Computed values

one Ir adatom on strained Pt(111) (ε_xx = ε_yy = +3%) | GGA-PBEsol (remark: functionals disagree on its spin) | closest Pt separation at the energetically most favourable adsorption site 2.39 Å | height above the topmost atom of the clean surface at the most stable adsorption site 1.43 Å | Bader charge at the most stable site 0.10 e | magnitude of the adatom's Hirshfeld magnetic moment (spin only) at the lowest-energy site 0.00 μB | E_hcp − E_fcc 0.261 eV